Computed values

formula, system, functional, remark, ⁷¹Ga C_Q [MHz], asymmetry parameter η of the electric field gradient tensor
low-density amorphous InGaZnO4 (5.53 g/cm³), "Ga atom (bonded to 4 O at 1.84 to 1.85 Å), non-defective cell, melt-quench realization 3", r2SCAN, such values missed their lab check; a learned potential made the glass, 12.2, 0.03